First-principles data

crystal & symmetry & case & method & result \\
\hline
Co$_{3}$NiSi$_{8}$ & Pm-3m & dilute solid solution of phosphorus & DFT-r2SCAN & P solution energy E$_{sol}$ -0.14 eV; heat of solution of phosphorus at its solubility limit 0.32 eV; volume change per P solute atom -0.9 Å³ \\
Ba$_{2}$La$_{3}$Si$_{7}$ & Cmcm & dilute solid solution of phosphorus & DFT-r2SCAN & P solution energy E$_{sol}$ -1.40 eV; heat of solution of phosphorus at its solubility limit 0.98 eV; volume change per P solute atom -3.6 Å³; change in heat of solution ΔH$_{sol}$ on going from the elemental reference to saturation 2.38 eV \\